Computed values

Within r²SCAN, an Ir-for-Bi substitution in orthorhombic SrBi2Ta2O9 in Cmc2_1 (remark: this charge state isn't settled) is found to have a distance from the Ir atom to its nearest neighbour, O (charge +4) of 1.70 Å, a displacement of the Ir atom from the lattice site (charge +4) of 0.60 Å, a distance from the Ir atom to its nearest neighbour, O (charge +3) of 1.73 Å and a displacement of the Ir atom from the lattice site (charge +3) of 0.65 Å.